formula  case  theory  remark  calculated mean energy of the lowest minority-spin impurity band in the gap (above the valence band edge) [eV]  calculated bottom of the lowest minority-spin impurity band in the gap (above the valence band edge) [eV]  calculated top of the lowest minority-spin impurity band in the gap (above the valence band edge) [eV]  filling of the lowest minority-spin impurity band in the gap [%]  share on Cd of the lowest minority-spin impurity band in the gap [%]  share on Cd's neighbors of the lowest minority-spin impurity band in the gap [%]
3C-SiC (F-43m) with Cd on 1.56% of the Si sites (7.6×10²⁰ cm⁻³)  periodic array of neutral dopants, at the undoped r2SCAN lattice, no spin-orbit coupling  LAK on r2SCAN geometries  not checked against measurements; the valence band edge is ill-defined  0.47  0.31  0.91  91  21  43